Compound, Symmetry, Case, Method, Remark, Result, experimental value
CsAlTe3(120) surface, P2_1/c, -, r2SCAN+rVV10, -, surface energy 0.2 J/m², -
Zn(IO3)2·2H2O, P-1, -, r2SCAN+rVV10, -, density 4.45 g cm⁻³; energy relative to the most stable decomposition products -6 meV per atom; atomization energy per atom 3.29 eV/atom, Zn(IO3)2(H2O)2 (phase not stated): density = 4.223 g/cm³ (298 K)
KSmTe2, R-3m, -, HSE06, 4f levels left out, calculated minimum direct energy gap 2.84 eV; calculated band gap including spin-orbit coupling 1.64 eV, -
Zr5BN4(001) surface, I4/m, -, r2SCAN, -, work function 2.6 eV, -
Mn2GaC MAX phase, P63/mmc, (20-21) surface, r2SCAN+rVV10, -, surface energy 1.8 J/m², -
Sb2POF13, P2_1/c, -, r2SCAN+rVV10, -, formation energy from the elements -2.5 eV/atom, -
Pr2PtO4, Cmce, -, r2SCAN, -, density 8.59 g cm⁻³; energy relative to the most stable decomposition products 10 meV per atom, -
Bi2(SeO3)3 (bismuth selenite), P2_1/c, As at the Se position, "r2SCAN, against HSE06's band edges", -, deepest defect level measured from the nearest band edge 1.70 eV; dopant acceptor level above the VBM 1.70 eV, -